Simulation summary

Ca2MgN2 (space group C2/m), +0.5% equibiaxial strain in (001) | r²SCAN | E_strain: 0.425 meV per atom | average in-plane stress (tensile positive): 0.772 GPa
Na6S2Se (space group I4/mmm) | PET-OMat-S (machine-learned potential) | K_0: 24 GPa
HgZn7Se8 (space group P3m1), on the lattice of HgZn7S8 | r²SCAN | avg. NN distance r_NN: 2.345 Å | average distance from the Se site to its 4 nearest neighbors: 2.365 Å
Cd4MgO5 (space group I-4), ε_[001] = -2.25%, uniaxial | PBEsol0+SOC | lowest optical phonon frequency at Γ (imaginary shown as negative): 86.41 1/cm
AuBa2 (space group Fm-3m) | GGA-PBEsol (remark: without LO-TO splitting) | maximum zone-center phonon frequency (no LO-TO splitting): 78 1/cm
Rh3Ti (space group Pm-3m), ε_[111] = -3%, uniaxial | BEEF-vdW | lowest optical phonon frequency at Γ (imaginary shown as negative): 155.2 1/cm
OSc2 (space group Fddd) | HSE | electronic density of states near the Fermi level (within about 0.4 eV): 0.381 states/eV per atom
inverse Heusler CoFe2Ga | HSE | magnetic moment: 1.90 μB/atom [expt.: CoFe2Ga (L2_1, Fm-3m): saturation moment per atom = 1.27 μB]
Al2Ga3P5 (space group I-4m2) | r²SCAN | a-axis length: 3.865 Å | lattice constant c: 27.30 Å | volumetric mass density: 3.405 g/cm³ | avg. NN distance r_NN: 2.365 Å
Sc3In2GaN6 (space group P3m1) | GGA-PBEsol | electron effective mass m*: 0.21 m₀
Ba2S2Se2V (space group I4/mmm) | PET-OMat-S (machine-learned potential) | G_H: 26.67 GPa | aggregate Young's modulus Y (VRH): 68.11 GPa | C11: 92.73 GPa | C12: 46.31 GPa | C13: 26.55 GPa | C33: 79.85 GPa
BiGa2Sb5Sn2Zn2 (space group C2) | r²SCAN | calculated VBM–CBM gap: 0.00 eV